Computed values

InAuSe₂ in I4̄2m by r²SCAN + spin-orbit coupling → undoped Seebeck coefficient (900 K) -474 μV/K
VAgF₆ in C2/m by r²SCAN + spin-orbit coupling (remark: The undoped crystal's own electrons and holes change the coefficient by 10 μV/K or more up to 10¹⁹ per cm³ at 900 K, and the second set's often at heavier doping and lower temperature too. Those values hang on the gap, and on giving electrons and holes the same relaxation time. r2SCAN usually makes a gap too narrow. HSE06 gives these bands a gap of 2.10 eV) → undoped Seebeck coefficient (best conducting, 600 K) 780 μV/K, undoped Seebeck coefficient (best conducting, 900 K) 558 μV/K, undoped Seebeck coefficient (second, 600 K) 862 μV/K, undoped Seebeck coefficient (second, 900 K) 597 μV/K, undoped Seebeck coefficient (third, 600 K) -211 μV/K, undoped Seebeck coefficient (third, 900 K) 138 μV/K
SbAsTe₃ in C2/m by r²SCAN + spin-orbit coupling (remark: The undoped crystal's own electrons and holes change the coefficient by 10 μV/K or more up to 10¹⁸ per cm³ at 300 K, up to 10¹⁹ at 600 K and up to 10²⁰ at 900 K, and the second set's often at heavier doping and lower temperature too. Those values, of which some even have their sign reversed, hang on the gap, and on giving electrons and holes the same relaxation time. r2SCAN usually makes a gap too narrow. HSE06 gives these bands a gap of 0.35 eV) → undoped Seebeck coefficient (300 K) 38 μV/K, undoped Seebeck coefficient (600 K) -46 μV/K, undoped Seebeck coefficient (900 K) -64 μV/K
GaInAg₂Te₂Se₂ in C2 by HSE06 + spin-orbit coupling → undoped Seebeck coefficient (600 K) -609 μV/K, undoped Seebeck coefficient (900 K) -409 μV/K
Hg₃Se₂S in Cc by r²SCAN + spin-orbit coupling (remark: The undoped crystal's own electrons and holes change the coefficient by 10 μV/K or more up to 10¹⁹ per cm³ at 300 K, up to 10²⁰ at 600 K and up to 10²⁰ at 900 K, and the second set's often at heavier doping and lower temperature too. Those values, of which some even have their sign reversed, hang on the gap, and on giving electrons and holes the same relaxation time. r2SCAN can close a real gap. HSE06 gives these bands no gap) → undoped Seebeck coefficient (300 K) -54 μV/K, undoped Seebeck coefficient (600 K) -43 μV/K, undoped Seebeck coefficient (900 K) -34 μV/K
hexagonal Na3Sb in P63/mmc by HSE06 + spin-orbit coupling → undoped Seebeck coefficient (600 K) -567 μV/K, undoped Seebeck coefficient (900 K) -388 μV/K
alpha-SnS by r²SCAN + spin-orbit coupling (remark: The undoped crystal's own electrons and holes change the coefficient by 10 μV/K or more up to 10¹⁸ per cm³ at 900 K, and the second set's often at heavier doping and lower temperature too. Those values hang on the gap, and on giving electrons and holes the same relaxation time. r2SCAN usually makes a gap too narrow. HSE06 gives these bands a gap of 1.17 eV) → undoped Seebeck coefficient (600 K) -313 μV/K, undoped Seebeck coefficient (900 K) -236 μV/K
Ag₂SrO₂ in I4₁/amd by r²SCAN + spin-orbit coupling → undoped Seebeck coefficient (a, 900 K) -370 μV/K, undoped Seebeck coefficient (c, 900 K) -954 μV/K